Computed values

TiSi (Pnma), In on Si's site, rich limits set by the pure elements or spontaneous vacancies, ignoring other compounds / RPBE on r²SCAN geometries (remark: not checked against measurements) / In impurity formation energy in the Ti-rich limit, referenced to bulk In: 0.88 eV / In impurity formation energy in the Si-rich limit, referenced to bulk In: 2.36 eV
MoO₂Cl₂* on Mo₃Si(110) (Si-terminated) with 11.8 O per nm² pre-adsorbed, 1.35 nm² cell / optB88-vdW//rev-vdW-DF2 (remark: the same calculation in rev-vdW-DF2 missed its lab check on clean surfaces; the surface itself rearranges; the layer rearranges into a higher form than its reference, and a lower one may exist; it may split as it lands; the layer has a lower arrangement that the search missed) / ΔE_ads (negative for stable adsorption): -1.38 eV / change in adsorption energy relative to the clean surface (positive = weaker binding): 1.58 eV